CoRu₂S₄ [#160] / r2SCAN, with independent particles / imaginary part of the film's refractive index at 193 nm 1.59 / film refractive index at 193 nm 1.89
SbSiTe₃ [#148] / r2SCAN+rVV10 / rigidity modulus 14 GPa / E 35 GPa
Y₂FeSi₂ [#12] / r2SCAN / compression modulus 93 GPa
wurtzite indium(III) nitride [#186], (112̄0) surface / r2SCAN / surface formation energy 1.53 J m-2
YZr₄N₄ [#87] / r2SCAN / mean imaginary relative permittivity ε″ due to interband transitions in the 800–2500 nm range 38.6 / mean absorption cross section per unit volume of a small sphere in water at wavelengths from 700 to 1350 nm 5.5 μm² per μm³ / mean absorption cross section per unit volume of a small sphere in water at wavelengths from 400 to 700 nm 27.1 μm² per μm³
HgZnTe₂ [#115] / strained cells' levels (r2SCAN, without spin-orbit coupling) / deformation potential Ξ of the conduction band 6.5 eV
Sc₂BiSb [#166] / r2SCAN / net magnetization 0.00 μB/atom
yttrium oxytelluride [#139] / r2SCAN / calculated direct band gap 2.77 eV
Li3La2Ni2 [Cmmm] / linear response in r2SCAN / electron-phonon coupling constant 0.65
Ta₂Ru₃Pd₃ [#47] / isotropic Eliashberg theory in PBEsol, with spin-orbit coupling / T_c (iso. Eliashberg, w/ SOC) 0.0 K
BaLuCuS₃ [#63], temperature: 300, mass of: Lu, mass: 45.0 / Boltzmann equation in the hybrid HSE06, with Lu's mass set to 45 / direction-averaged lattice thermal conductivity κ_lat at 300 K from the HSE06 phonon BTE with one element's atomic mass altered 2.60 W/m-K / phonon thermal conductivity κ_ph in the best heat-conducting direction at 300 K from HSE06 Boltzmann transport, with the mass of one atomic species altered 3.73 W/m-K / smallest principal value of the HSE06 BTE lattice thermal conductivity tensor at 300 K with the mass of one element artificially altered 1.98 W/m-K / κ_ph along the most conductive direction divided by κ_ph along the least conductive at 300 K (Peierls–Boltzmann equation, HSE06, one element's mass artificially changed) 1.88 / average isotopically pure lattice thermal conductivity at 300 K (BTE, HSE06, atomic mass of one element changed) 2.62 W/m-K / mean relative phonon linewidth at 300 K (BTE, HSE06, one element's mass changed) 2.40 %
AgAlTeS [#9] / HSEsol / calculated direct band gap 2.36 eV / calculated fundamental gap including spin–orbit effects 2.30 eV / density ρ 4.91 g/cm3 / energy relative to competing phases 54 meV/atom
Cs₂Ag₂HfS₄ [#21] / PBEsol, with HSE06's band energies / τ_m (holes) 4 fs / hole mobility μ_h along the most favorable axis, calculated with full matrix elements 12 cm²/Vs / magnitude of the thermoelectric power α for hole doping of 10¹⁸ cm⁻³ within that model 570 uV/K / HSE06 valence-band density-of-states mass 2.30 m_0 / μ(m*_DOS/m_0)^(3/2) for electrons 22 cm²/Vs / p-type weighted mobility μ_p(m_d*/m_0)^(3/2) 28 cm²/Vs
pseudowollastonite-type strontium germanate [#15] / AMSET without the carriers' screening of phonons (r2SCAN's bands fitted to HSE06's, with spin-orbit coupling) / μ_n at 900 K from AMSET 5 cm²/Vs / n-type PF_max at 900 K calculated with AMSET 1.8 μW/(cm K²) / AMSET thermopower at n = 10¹⁹ cm⁻³ and T = 900 K -329 uV/K / ZT at optimal n-type doping (T = 900 K, assumed κ_L) 0.14 / AMSET electron mobility along the second-best axis at 900 K 5 cm²/Vs / inverse electron lifetime due to polar phonons in the impurity-free crystal at 900 K 703.4 per ps
Sr₂FeTaO₆ [#14] / r2SCAN / density ρ 6.74 g/cm3 / energy relative to competing phases -30 meV/atom / E_coh per atom 6.27 eV atom⁻¹
Ge₂Te₃ [#162] / vdW-DF3-opt2 / mean atomic volume 29.3 Å^3/atom
Ta₃Se₄ [#176] / r2SCAN / rigidity modulus 50 GPa / E 126 GPa
ScRu₄Ga₃ [#47] / r2SCAN / formation energy from the elements -0.43 eV atom⁻¹
HfTaC [#62] / r2SCAN / median-to-maximum ratio of the plasma frequencies along the three principal axes 0.61 / solar absorptivity of a planar surface 49 % / daylight transmittance at a film thickness of 200 nm 0.00 % / −ε_1/ε_2 at 555 nm 0.00 / spectral reflectance at 555 nm 48 % / reflectance difference between polarizations at 555 nm 4 points
CaLaMnNbO₆ [#7], temperature: 300, mass of: La, mass: 40.0 / Boltzmann equation in r2SCAN+U, with La's mass set to 40 (remark: without scattering by spins) / b-axis κ_L at 300 K (r2SCAN+U, phonon BTE, one element's mass altered) 2.64 W/m-K / lattice thermal conductivity along the c axis at 300 K (BTE, r2SCAN+U, one element's mass altered) 2.93 W/m-K
Sr₂MnSbO₆ [#87] / r2SCAN+U / density ρ 5.95 g/cm3 / energy relative to competing phases -23 meV/atom
NiRu₃Al₄ [#47] / r2SCAN / density ρ 7.55 g/cm3 / energy relative to competing phases 6 meV/atom / E_coh per atom 5.50 eV atom⁻¹ / total DOS at the Fermi energy 0.49 per eV per atom
BaW₂O₆ [#12] / r2SCANh / mean atomic volume 15.1 Å^3/atom
KSbSe₂ [#2] / HSE06 / calculated bandgap energy 2.09 eV